At the transition-state theory on optB88-vdW//r2SCAN+rVV10 (no better than guessing on published processes) level, the initial uptake of (cyclopentadienyl)tris(dimethylamido)hafnium after the inhibitor butanal (100 Pa; a full layer wherever it stays) on pair of bare W(110) and, as its reference, amorphous SiO$_2$ with 4.1 OH/nm² (at 10 Pa precursor) (remark: r2SCAN+rVV10 missed its lab check on sticking probabilities; first steps on ideal surfaces, not a film's selectivity; one patch of a glass that a learned potential made; the slab has a lower form; this approach missed its lab check on selectivity; uptake on W(110) may be too low) shows a log10 of the uptake rate on W(110) over that on SiO2 (150 °C) of -24.3, a log10 of the uptake rate on W(110) over that on SiO2 (250 °C) of -21.8 and a log10 of the uptake rate on W(110) over that on SiO2 (350 °C) of -20.0.